Computed values

With rev-vdW-DF2, we obtain for MoO(OH)Br$_2$* + H* → MoOBr$_2$* + H$_2$O* on Mo(110) (remark: this method puts whole depositions too far uphill) a reaction energy with each species adsorbed separately of 1.42 eV.
Calculations on the reaction Hf(NO3)4 → HfN4O12* (with its ring open) at a full inhibitor layer of acetic acid (bound by AcOH → C2H3O2* + ½ H2; 7.6 per nm²) on clean Ru(0001) surface (slab cell with a surface area of 1.57 nm²) with rev-vdW-DF2//r2SCAN+rVV10 (remark: not checked against measurements; a product has no bond to the surface, and might desorb; includes a rearrangement of the surface; the inhibitors move aside, over an unknown barrier) yield an E(adsorbed products) − E(separated reactants) of -2.14 eV.
With ωB97M-V//r2SCAN+rVV10, we obtain for the reaction Ru(dmbd)(CO)3 → Ru(dmbd)(CO)2* + CO (Ru(dmbd)(CO)3 = tricarbonyl(2,3-dimethylbutadiene)ruthenium) at a full inhibitor layer of butylphosphonic acid (bound by BuPO3H2 + OH* → PC4H10O3* + H2O; 3.4 per nm²), less one molecule per cell, on OH-terminated amorphous SiO$_2$ (4.1 OH nm⁻²) (slab cell with a surface area of 1.45 nm²) (remark: not checked against measurements; a spectator ligand has slipped on or left its metal; one patch of a glass that a learned potential made; the slab has a lower form) a ΔE, separated reactants → separated products of 1.54 eV.
Calculations on the surface reaction acac(ads) → CH$_3$C(O)CHC(CH$_2$)O(ads) + H(ads) on Rh(211) (acac: acetylacetonate) with rev-vdW-DF2 (remark: not checked against measurements) yield a reaction energy with each species adsorbed separately of -0.22 eV.